NbS in P-6m2 by N12-SX → theoretical energy band gap 0.00 eV